Simulation summary

r²SCAN+rVV10 with HSE06 band edges predicts that a Rh_Mg center in ordered Mg0.5Zn0.5Se (space group P-4m2) (an ordered alloy) (remark: a charge may not be stable) has a maximum stable charge state, q_max of 2 e.
r²SCAN+rVV10 with HSE06 band edges predicts that Ti on Cd's site in Mg3CdTe4 (space group P-43m) (an ordered alloy) (remark: a further charge may be stable; this method missed its lab check) has a maximum stable charge state, q_max of 2 e and a lowest stable charge state of 0.00 e.
r²SCAN with HSE06 band edges predicts that a Cd_Mg center in magnesium aluminium oxide spinel has a maximum stable charge state, q_max of 1 e and a lowest stable charge state of 0.00 e.
r²SCAN with HSE06 band edges predicts that a Mo_Ga center in ordered Ga0.25Al0.75P (space group P-43m) (an ordered alloy) (remark: a further charge may be stable) has a maximum stable charge state, q_max of 1 e and a lowest stable charge state of -1 e.
DD-RSH-CAM gives a Na_Mg center in ordered Mg0.25Zn0.75Se (space group P-43m) (an ordered alloy) (remark: a lower state may be missing; a further charge may be stable; this method missed its lab check) a maximum stable charge state, q_max of 1 e and a lowest stable charge state of -1 e.
DD-RSH-CAM gives Re on In's site in wurtzite InN (space group P63mc) (remark: a further charge may be stable; this method missed its lab check) a maximum stable charge state, q_max of 4 e and a lowest stable charge state of 0.00 e.
r²SCAN with HSE06 band edges gives an Y_Ti center in rhombohedral barium metatitanate (remark: a further charge may be stable; this method missed its lab check) a maximum stable charge state, q_max of 1 e and a lowest stable charge state of -1 e.
HSE gives a Co_Ge center in ordered GeSe0.75S0.25 (space group P-1) (an ordered alloy, on the 2i site with 1 S + 2 Se neighbours at a mean 2.53 Å) (remark: this method missed its lab check) a maximum stable charge state, q_max of 0.00 e and a lowest stable charge state of -1 e.
DD-RSH-CAM gives a Ru_Al center in ordered AlSb0.5As0.5 (space group P-4m2) (an ordered alloy) a maximum stable charge state, q_max of 1 e and a lowest stable charge state of -1 e.
HSE gives Au on Al's site in GaAl7N8 (space group Cm) (an ordered alloy, on the 2a site with 4 N neighbours at a mean 1.90 Å) a maximum stable charge state, q_max of 1 e and a lowest stable charge state of -2 e.
DD-RSH-CAM predicts that a Sc_Al center in ordered In0.125Al0.875N (space group Cm) (an ordered alloy, on the 2a site with 4 N neighbours at a mean 1.91 Å) has a maximum stable charge state, q_max of 1 e and a lowest stable charge state of 0.00 e.
HSE gives Ba on Zn's site in Zn2SnO4 (space group P4122) (on the 4c site with 4 O neighbours at a mean 1.99 Å) (remark: a charge may not be stable) a maximum stable charge state, q_max of 2 e.
DD-RSH-CAM gives a Gd_Mo center in hexagonal molybdenum(IV) telluride (remark: this method missed its lab check) a maximum stable charge state, q_max of 0.00 e.
DD-RSH-CAM gives interstitial Pt in Dy2O3 (space group Ia-3) (remark: a further charge may be stable; a lower state may be missing; this method missed its lab check) a maximum stable charge state, q_max of 4 e.
DD-RSH-CAM gives interstitial Li in wurtzite CdSe (space group P63mc) (remark: a lower state may be missing; this method missed its lab check) a maximum stable charge state, q_max of 1 e and a lowest stable charge state of 0.00 e.
DD-RSH-CAM predicts that a P_i center in B1 lead monosulfide (remark: a lower state may be missing; a further charge may be stable; this method missed its lab check) has a maximum stable charge state, q_max of 3 e and a lowest stable charge state of -1 e.
HSE gives a Ce_Zr center in zircon (ZrSiO4) (remark: a further charge may be stable; not checked against measurements) a maximum stable charge state, q_max of 0.00 e and a lowest stable charge state of -1 e.
r²SCAN with HSE06 band edges predicts that a Ce_In center in ordered In0.25Al0.75P (space group P-43m) (an ordered alloy) (remark: not checked against measurements) has a maximum stable charge state, q_max of 1 e and a lowest stable charge state of 0.00 e.
r²SCAN with HSE06 band edges predicts that a Ge_S center in ordered ZnSe0.25S0.75 (space group P-43m) (an ordered alloy) (remark: a further charge may be stable) has a maximum stable charge state, q_max of 4 e and a lowest stable charge state of -2 e.
DD-RSH-CAM gives Re on Al's site in Al7BN8 (space group Cm) (an ordered alloy, on the 4b site with 4 N neighbours at a mean 1.90 Å) a maximum stable charge state, q_max of 4 e.
r²SCAN with HSE06 band edges gives Ge on In's site in InAlP2 (space group P-4m2) (remark: a further charge may be stable; this method missed its lab check) a maximum stable charge state, q_max of 1 e and a lowest stable charge state of 0.00 e.
r²SCAN with HSE06 band edges gives an Er_Nb center in trigonal lithium metaniobate (remark: a further charge may be stable) a maximum stable charge state, q_max of 0.00 e and a lowest stable charge state of -2 e.
DD-RSH-CAM predicts that a Ti_i center in silicon carbodiimide nitride (Si2CN4) (space group Aea2) (remark: a lower state may be missing; a further charge may be stable; this method missed its lab check) has a maximum stable charge state, q_max of 3 e.
DD-RSH-CAM gives an Au_B center in cubic boron monoarsenide a maximum stable charge state, q_max of 1 e.